DFT results

Within r2SCAN, TiZr4Hf3N8 in #166 is found to have a unscreened plasma energy of free electrons of 7.25 eV, a least unscreened plasma energy over polarisations of 7.05 eV, a lowest plasmon of 3.27 eV, a width of clear window above plasmon of 0.00 eV, a plasmonic quality −ε1/ε2 at 633 nm of 4.2 and a sunlight absorbed by an opaque piece of 14 %.
Within r²SCAN+U, Am2NpO6 in #164 is found to have a unscreened plasma energy of free electrons of 1.99 eV, a least unscreened plasma energy over polarisations of 1.49 eV, a lowest plasmon of 15.67 eV, a sunlight absorbed by an opaque piece of 77 %, a daylight through a 10 nm film of 80 % and a width of hyperbolic range of 0.00 eV.
Within r2SCAN, ZnPd4Sr2Sb3 in #115 is found to have a unscreened plasma energy of free electrons of 4.22 eV, a least unscreened plasma energy over polarisations of 3.25 eV, a lowest plasmon of 12.25 eV, a plasmonic quality −ε1/ε2 at 633 nm of 0.46, a sunlight absorbed by an opaque piece of 42 % and a daylight through a 10 nm film of 45 %.
Within r2SCAN, Ga5Co2Zr in #139 is found to have a unscreened plasma energy of free electrons of 3.67 eV, a least unscreened plasma energy over polarisations of 3.06 eV, a lowest plasmon of 16.00 eV, a sunlight absorbed by an opaque piece of 47 %, a daylight through a 10 nm film of 21 % and a width of hyperbolic range of 0.00 eV.
Ni2Y2LaB2N3 in #139 was studied in r2SCAN, where its unscreened plasma energy of free electrons equals 3.38 eV, its least unscreened plasma energy over polarisations equals 2.37 eV, its lowest plasmon equals 13.00 eV, its sunlight absorbed by an opaque piece equals 60 %, its daylight through a 10 nm film equals 55 % and its width of hyperbolic range equals 0.00 eV.
Within r2SCAN, V3GaC2 in P63/mmc is found to have a unscreened plasma energy of free electrons of 3.54 eV, a least unscreened plasma energy over polarisations of 1.88 eV, a lowest plasmon of 13.34 eV, a sunlight absorbed by an opaque piece of 46 %, a daylight through a 10 nm film of 25 % and a width of hyperbolic range of 0.00 eV.
Within r2SCAN, Rh3Ti2 in #139 is found to have a unscreened plasma energy of free electrons of 3.88 eV, a least unscreened plasma energy over polarisations of 3.75 eV, a lowest plasmon of 10.63 eV, a sunlight absorbed by an opaque piece of 44 %, a daylight through a 10 nm film of 19 % and a width of hyperbolic range of 0.00 eV.
Al6Pt3Ca in #11 was studied in r2SCAN, where its unscreened plasma energy of free electrons equals 4.03 eV, its least unscreened plasma energy over polarisations equals 2.97 eV, its lowest plasmon equals 16.13 eV, its plasmonic quality −ε1/ε2 at 633 nm equals 0.10, its sunlight absorbed by an opaque piece equals 43 % and its daylight through a 10 nm film equals 34 %.
Ta2TiGe2 in #127 was studied in r2SCAN, where its unscreened plasma energy of free electrons equals 2.51 eV, its least unscreened plasma energy over polarisations equals 2.41 eV, its lowest plasmon equals 19.99 eV, its plasmonic quality −ε1/ε2 at 633 nm equals 0.01, its sunlight absorbed by an opaque piece equals 44 % and its daylight through a 10 nm film equals 24 %.
Within r2SCAN, CuMgCa2 in #63 is found to have a unscreened plasma energy of free electrons of 4.24 eV, a least unscreened plasma energy over polarisations of 4.11 eV, a lowest plasmon of 9.76 eV, a plasmonic quality −ε1/ε2 at 633 nm of 0.93, a sunlight absorbed by an opaque piece of 29 % and a daylight through a 10 nm film of 43 %.
Within r2SCAN, RhV3Nb2 in #194 is found to have a unscreened plasma energy of free electrons of 3.01 eV, a least unscreened plasma energy over polarisations of 2.51 eV, a lowest plasmon of 10.10 eV, a sunlight absorbed by an opaque piece of 37 %, a daylight through a 10 nm film of 13 % and a width of hyperbolic range of 0.00 eV.
Within r2SCAN, InAu6Ag5 in #71 is found to have a unscreened plasma energy of free electrons of 8.11 eV, a least unscreened plasma energy over polarisations of 7.91 eV, a plasmonic quality −ε1/ε2 at 633 nm of 3.3, a sunlight absorbed by an opaque piece of 17 %, a daylight through a 10 nm film of 49 % and a width of hyperbolic range of 0.00 eV.